nitrogen substituting for oxygen in amorphous InGaZnO4, charge 0, with N bonded to Ga at 1.85 Å, Zn at 1.96 Å, In at 2.12 Å; r²SCAN (remark: a learned potential made the glass); Bader charge of that N: -1.17 e
one N atom replacing one O atom in amorphous In-Ga-Zn oxide (In:Ga:Zn atomic ratio 3:1:1), charge state 0, N–Zn bond length 1.90 Å, N–In bond lengths 2.09 and 2.09 Å; r²SCAN (remark: a learned potential made the glass); Bader charge of that N: -1.12 e
one N atom replacing one O atom in amorphous In-Ga-Zn oxide (In:Ga:Zn atomic ratio 3:1:2), charge 0, with N bonded to Ga at 1.94 Å, In at 2.05 Å, In at 2.16 Å, In at 2.63 Å; r²SCAN (remark: a learned potential made the glass); Bader charge of that N: -1.22 e
nitrogen substituting for oxygen in amorphous indium gallium oxide with In:Ga = 1:2, defect charge state 0, N forming 1.90, 1.90 and 1.95 Å bonds with Ga; r²SCAN (remark: a learned potential made the glass); Bader charge of that N: -1.23 e